PBE predicts that a 2D sheet of ordered CrI0.5Br2.5 (-2% biaxial strain in its plane) has a computed band gap of 1.45 eV.